Calculated properties

| compound | space group | case | functional | avg. NN distance r_NN [Å] | vertical distance between the film's topmost and bottommost nuclei [Å] | minimum interatomic distance [Å] |
|---|---|---|---|---|---|---|
| Ru₃Cu (112̄0) | P6̄m2 | 5.4 Å film | DFT (PBE) | 2.536 | 3.843 | 2.509 |
| SnGeSb₂Te₅ (010) | Cm | 12.4 Å film | DFT (PBE) | 2.840 | 10.15 | 2.768 |
| InAl₂P₃ (100) | Cmc2₁ | 6.0 Å film | DFT (PBE) | 2.374 | 4.556 | 2.315 |
| FePt | R-3m | (11-20) surface, 5.4 Å film | DFT (PBEsol) | 2.525 | 3.896 | 2.485 |
| ordered W₀.₅Mo₀.₅C (100) | Imm2 | 4.4 Å film | DFT (PBE) | 2.083 | 2.728 | 2.039 |
| In₂NP (110) | Pmc2₁ | 13.3 Å film | DFT (PBEsol) | 2.223 | 12.02 | 2.030 |
| HfSi₄C₅ (100) | I4̄ | 3.5 Å film | DFT (r2SCAN) | 1.762 | 1.988 | 1.311 |
| CSi₃ (112̄0) | R3m | 8.5 Å film | DFT (PBEsol) | 1.995 | 7.998 | 1.823 |
| Sc₂AlN₃ (101̄0) | P3̄m1 | 5.4 Å film | DFT (PBE) | 1.946 | 4.757 | 1.826 |
| In₂GaAlN₄ (010) | Cm | 5.0 Å film | DFT (PBE) | 1.938 | 3.700 | 1.823 |
| KCo₂SbAs (100) | I4mm | 5.7 Å film | DFT (PBEsol) | 2.499 | 4.685 | 2.212 |
| NaCuSe (100) | P4/nmm | 4.0 Å film | DFT (PBEsol) | 2.500 | 2.217 | 2.382 |